Computed values

Compound	Case	Method	Remark	ΔE(S_Rh–V_Rh) vs. the lowest-energy S configuration there [eV]
S diffusion along the coincidence interface of Rh(111) with N-terminated wurtzite AlN(000-1)	near-coincidence 4:3 cell, rotated through 30°, AlN layer under -0.1% and -0.1% in-plane strain	DFT (r2SCAN)	this method missed its lab check; an idealized interface; may depend on the cell's width	0.16